Computed values

BLYP+D3(BJ) run on BP [I-4m2], As substituting for P, under +1.6% of biaxial strain in the (001) plane, 1 in 16 (remark: doubtful: it includes the strain energy of another functional's geometry) finished: energy of substitution = 0.9 eV
PBEsol run on Ni3RuGeSi [Pmn21, No. 31] finished: formation energy from the elements = -0.5 eV/atom
PBE run on PdNiGeSi [Pmn21, No. 31], (010) slab, 5.7 Å film finished: work function Φ = 4.7 eV
PBE run on ordered Ta5Ge1.5Si1.5 [Fmm2, No. 42], neutral Ge vacancy defect (Vac_Ge) (next to 1 Si and 8 Ta), 32-atom cell finished: mean radial shift ⟨Δr⟩ of the defect's first neighbours (negative if inward) = -0.084 angstrom, maximum host-atom displacement = 0.170 angstrom
PBE run on Nb2Mn [P-3m1, No. 164] finished: elastic stiffness constant C13 = 161.0 GPa, elastic stiffness constant C33 = 220.1 GPa, elastic stiffness constant C44 = 89.07 GPa, Hill-averaged Poisson ratio = 0.348, polycrystalline longitudinal sound velocity = 5.693 km s⁻¹, speed of sound (shear waves, polycrystal) = 2.749 km s⁻¹
PBEsol run on GaAlN2 [P3m1], neutral Al vacancy, 36-atom cell (remark: doubtful: the moment doesn't fit the electron count, so bands are partly filled on this k-mesh) finished: total spin moment per cell = 0.582 Bohr magnetons, highest spin magnetic moment among all atomic sites = 0.467 Bohr magnetons
PBEsol run on Sc2InAlN4 [Pmm2, No. 25], Al-site Ga (Ga_Al), 1 in 4 finished: calculated largest energy gap near the Fermi level = 1.303 eV, calculated HOMO-LUMO gap = 1.303 eV
PBE run on Zr2ScRu3P3 [Amm2] finished: formation energy from the elements = -1.1 eV/atom
RPBE run on In2BAs3 [Imm2], (100) surface, 9.8 Å film finished: electron affinity χ = 3.9 eV
PBEsol run on Ru2Si [Pnma, No. 62], (001) slab, 14.8 Å film finished: DOS near EF (about ±0.2 eV) = 0.841 states/eV per atom
EAM (force field) run on Fe3PtPdNi [Amm2, No. 38], (010) slab, 5.5 Å film finished: surface energy σ = 2.0 J/m^2
PBEsol+D3(BJ) run on 2H-SnS2, 2D sheet, 5 layers finished: electron affinity χ = 5.3 eV [measured: SnS2 (P-3m1): electron affinity 4.16 eV (single crystal, 300 K, slight surface contamination, possible band bending, XPS and IPES)]
MACE-MPA-0 (machine-learned potential) run on HfPtSi [Pnma], (001) surface, 11.2 Å film finished: surface energy σ = 2.1 J/m^2
vdW-DF-cx run on LaYO3 [P-3m1, No. 164], La-site Ba (Ba_La), 1 in 6 finished: calculated largest energy gap near the Fermi level = 3.618 eV, calculated HOMO-LUMO gap = 0.000 eV
PBEsol run on HfWNi4 [C2/m, No. 12], (100) slab, 15.6 Å film finished: mean NN distance = 2.506 angstrom, film thickness measured between the outermost atomic centers = 14.18 angstrom, closest atom–atom distance = 2.448 angstrom
PBEsol run on Ti5C2N3 [I4/mmm] finished: formation energy from the elements = -1.6 eV/atom
PBEsol run on Ba2Ca5 [C2/m], (100) surface, 6.6 Å film finished: work function Φ = 2.7 eV
PBEsol run on WGeSi [Amm2], Sn substituting for Ge (next to 1 Ge, 4 Si and 5 W), 25% Sn finished: DOS near EF (about ±0.4 eV) = 0.226 states/eV per atom
PBE run on CoPt2Ni [Pmmm, No. 47], (110) slab, 6.5 Å film finished: magnetic moment per atom = 0.9 μB/atom
AM05 run on NbMoN2 [P-6m2] finished: DOS near EF (about ±0.2 eV) = 0.457 states/eV per atom, mean carrier speed at the Fermi energy = 3.845 10⁵ m/s
PBEsol run on diamond-cubic Ge [Fd-3m], (111) surface, 16.4 Å film, hydrogen-capped finished: ionization energy = 4.3 eV
PBE+D3 run on InAlS3 [R-3, No. 148], (10-10) slab, 7.3 Å film (remark: doubtful: it includes the strain energy of another functional's geometry) finished: surface energy σ = 0.4 J/m^2
PBEsol run on Mg4ZnO5 [C2/m], (100) surface, 12.9 Å film finished: electron affinity χ = 4.1 eV
PBE run on MgMn6AlGa2As3 [P-6m2, No. 187] finished: DOS near EF (about ±0.4 eV) = 0.615 states/eV per atom, degree of spin polarisation around EF = -12.10 %, highest spin magnetic moment among all atomic sites = 2.190 Bohr magnetons, ΔE_mix vs. P-6m2 MgMn6Ga3As3 and P-6m2 MgMn6Al3As3 = 2.774 meV/atom